Computed values

When the reaction Si-N + HBr → Si-Br + H-N of one molecule with one Si-N bond in glassy Si4O5N2 (one typical site, r(Si–N) = 1.73 Å, CN of attacked Si = 2 O + 2 N, CN of leaving N = 3 Si, θ(Si–N–Si) = 123°, 125° from the reacting bond) is calculated with transition-state theory on r2SCAN+rVV10 (remark: not checked against measurements; a learned potential made the glass; may be several orders of magnitude too high; rough, as the saddle's unstable mode wasn't resolved; the attacked bond doesn't fully break; no tunnelling or back reaction), the log10 rate coefficient (s⁻¹, molecule already at the bond, 25 °C) is 3.1 and the log10 of the number of reactions per bond per second at 25 °C when equilibrated with the gas at 1 bar is -20.4.